formula, space group, system, theory, calculated band gap [eV], lab value
SnGe3O4, P1, -, DD-r2SCANH, 3.05, -
Co3PtN, Pm-3m, -2% isotropic strain within the (001) plane, GGA-PBEsol, 0.00, -
LiSrP, P4/nmm, -, HSE, 1.53, -
K2BaSnI6, R3, -, rev-vdW-DF2, 2.97, -
GaAl2P3, Imm2, +2% uniaxial strain along [100], HLE17, 2.57, -
Ca2Ni3As, R-3m, -, GGA-PBEsol, 0.00, -
LiIrSe2, P-3m1, -, DSH, 1.72, -
InGa3As4, Pm, -, GGA-PBEsol, 0.00, "In0.25Ga0.75As (alloy, F-43m): band gap = 1.18 eV (film, strained on GaAs, optical measurement)"
Nb2TiMo2, I4/mmm, -, HSE03, 0.00, -
Ag2ZnGeTe4, I-4, -, DSH, 0.96, -
SrCd2O3, Cmmm, -, GGA-PBEsol, 0.00, -
Ag2ZnGeTe2Se2, P1, -, r²SCAN, 0.54, -